YGaN2 (#156), fixed InGaN2 cell
functional: HSEsol
calculated smallest direct gap: 2.951 eV

Mg4GeSiO8 (#156), (0001) biaxial strain, ε = -1.5%
functional: MS2
calculated smallest direct gap: 4.209 eV

K2AgLuCl6 (#225), at a pressure of 4 GPa
functional: DFT (r2SCAN)
calculated smallest direct gap: 4.595 eV

In3GaSe4 (#156), +1.5% axial strain in the [1-100] direction
functional: r2SCAN+D4
calculated smallest direct gap: 0.627 eV

SnSi7C8 (#160)
functional: DFT (LDA)
calculated smallest direct gap: 2.282 eV

AlB3N4 (#215)
functional: GW (G₀W₀@PBEsol)
calculated smallest direct gap: 5.117 eV

HCoO2 (#63)
functional: DFT (r2SCAN)
remark: doubtful
calculated smallest direct gap: 0.740 eV

MgZr2O5 (#63), at a pressure of 5 GPa
functional: hybrid DFT (HSE06)
calculated smallest direct gap: 6.262 eV